Task: estimate the GLLB-SC result for ZnSnSSe (space group P63mc) (+0.5% (0001) biaxial strain).
Answer: orientationally averaged effective hole mass (harmonic average) 0.651 m_e

In the lab, unstrained Se (trigonal, P3121) shows a hole mass of 1.4 m_e (density-of-states).
Q: What does TASK give for selenium (space group C2221) (-3% strain applied along the [010] axis)?
A: The orientationally averaged effective hole mass (harmonic average) is 0.885 m_e.

Q: What does PBEsol give for HfSn2SiO8 (space group Pmm2)?
A: The orientationally averaged effective hole mass (harmonic average) is 1.929 m_e and the total energy with respect to the Immm-ordered phase is 19.03 meV per atom.

Q: What does PBEsol give for Na2InBiCl6 (space group R3) (in the Na2InBiBr6 lattice)?
A: The orientationally averaged effective hole mass (harmonic average) is 0.781 m_e.

Q: What does r2SCAN+rVV10 give for NiSeO3 (space group Pnma) (-4.5% biaxial strain in the (001) plane, other dimensions held) (remark: not the ground state; doubtful)?
A: The orientationally averaged effective hole mass (harmonic average) is 1.663 m_e.

Q: What does r2SCAN give for Li2NbVTe4 (space group P-6m2) (remark: doubtful: the gap is so narrow that the bands may be inverted)?
A: The orientationally averaged effective hole mass (harmonic average) is 1.126 m_e.

Task: estimate the r2SCAN result for Pb2ZrSnO6 (space group P4mm).
Answer: orientationally averaged effective hole mass (harmonic average) 1.005 m_e

Q: What does rSCAN give for RuIn3 (space group P42/mnm)?
A: The orientationally averaged effective hole mass (harmonic average) is 0.310 m_e.